Calculated properties

Within PET-OMat-S (machine-learned potential), ordered Ge0.5Sn2.5N4 (space group Pm) is found to have a lowest q = 0 optical phonon frequency ν_opt (minus sign if imaginary) of -155.3 cm⁻¹.
ordered Cs0.5Li0.5I (space group P-3m1) was studied in PBEsol, where its lowest q = 0 optical phonon frequency ν_opt (minus sign if imaginary) equals 49.83 cm⁻¹.
Within AM05, CuO (space group P4_2/mmc) is found to have a lowest q = 0 optical phonon frequency ν_opt (minus sign if imaginary) of 165.2 cm⁻¹.
Within PET-OMAD-S (machine-learned potential), cubic SrTiO3 (space group Pm-3m) is found to have a lowest q = 0 optical phonon frequency ν_opt (minus sign if imaginary) of -61.19 cm⁻¹.
Within rVV10, Ba2BiNbO6 (space group Pmm2) is found to have a lowest q = 0 optical phonon frequency ν_opt (minus sign if imaginary) of -136.0 cm⁻¹.
Hf3S4Se2 (space group P-3m1) was studied in SevenNet-0+D3(BJ) (machine-learned potential), where its lowest q = 0 optical phonon frequency ν_opt (minus sign if imaginary) equals 21.60 cm⁻¹.
rutile TiO2 ((001) biaxial strain, ε∥ = +1%, ε⊥ = 0) was studied in PBEsol (remark: doubtful: two programs disagree under PBEsol), where its lowest q = 0 optical phonon frequency ν_opt (minus sign if imaginary) equals -77.35 cm⁻¹.
ReO3-type WO3 (uniaxial [111] strain of +1.2%) was studied in PBEsol, where its lowest q = 0 optical phonon frequency ν_opt (minus sign if imaginary) equals -264.5 cm⁻¹.
A sheet of NbO2 (-1.6% uniaxial strain along a shortest lattice vector) was studied in PBEsol, where its lowest q = 0 optical phonon frequency ν_opt (minus sign if imaginary) equals 291.0 cm⁻¹.
Within rigid-ion Morse (force field), ZrO2 (space group P42/nmc) (+3.6% biaxial strain in the (001) plane, other dimensions held) (remark: doubtful) is found to have a lowest q = 0 optical phonon frequency ν_opt (minus sign if imaginary) of 340.0 cm⁻¹.
WP (space group P-6m2) (at the lattice parameters of NbP) was studied in PET-OMat-S (machine-learned potential), where its lowest q = 0 optical phonon frequency ν_opt (minus sign if imaginary) equals 252.5 cm⁻¹.
Within PBEsol, CsNC (space group Amm2) (at the lattice parameters of CsNO) is found to have a lowest q = 0 optical phonon frequency ν_opt (minus sign if imaginary) of 127.3 cm⁻¹.
In2GaPSb2 (space group I-4m2) (+1% uniaxial strain along [001]) was studied in r²SCAN, where its lowest q = 0 optical phonon frequency ν_opt (minus sign if imaginary) equals 48.38 cm⁻¹.
Within PET-MAD-S 1.6+D3(BJ) (machine-learned potential), In5Ga3Se6S2 (space group P3m1) is found to have a lowest q = 0 optical phonon frequency ν_opt (minus sign if imaginary) of 12.68 cm⁻¹.
Within rigid-ion Morse (force field), MgZn5O6 (space group Cm) is found to have a lowest q = 0 optical phonon frequency ν_opt (minus sign if imaginary) of 80.82 cm⁻¹.
Within PBE+D3(BJ), alpha′-Ag3In is found to have a lowest q = 0 optical phonon frequency ν_opt (minus sign if imaginary) of 100.6 cm⁻¹.
Hg2NaAlAs2 (space group Ibam) was studied in MACE-MPA-0 (machine-learned potential), where its lowest q = 0 optical phonon frequency ν_opt (minus sign if imaginary) equals -32.66 cm⁻¹.
Cd3Hg3Zn2Se8 (space group Cmm2) (+2.4% biaxial strain in the (001) plane) was studied in PBEsol, where its lowest q = 0 optical phonon frequency ν_opt (minus sign if imaginary) equals 23.37 cm⁻¹.
Within SevenNet-l3i5 (machine-learned potential), SrAl2ZrO6 (space group R32) is found to have a lowest q = 0 optical phonon frequency ν_opt (minus sign if imaginary) of -212.0 cm⁻¹.
marcasite-type RuSb2 (+2.4% biaxial strain parallel to (001)) was studied in PET-MAD-S 1.6+D3(BJ) (machine-learned potential), where its lowest q = 0 optical phonon frequency ν_opt (minus sign if imaginary) equals 89.30 cm⁻¹.
Within PET-OMat-S (machine-learned potential), PdPtSi2 (space group P2_1/m) is found to have a lowest q = 0 optical phonon frequency ν_opt (minus sign if imaginary) of 44.26 cm⁻¹.
Within rVV10, ScPbPBr2 (space group P-6m2) is found to have a lowest q = 0 optical phonon frequency ν_opt (minus sign if imaginary) of -77.40 cm⁻¹.
Ba2Sb (space group Pnma) was studied in PET-OMAD-S (machine-learned potential), where its lowest q = 0 optical phonon frequency ν_opt (minus sign if imaginary) equals 38.45 cm⁻¹.
A sheet of SnSc2Te4 was studied in PBE, where its lowest q = 0 optical phonon frequency ν_opt (minus sign if imaginary) equals 34.77 cm⁻¹.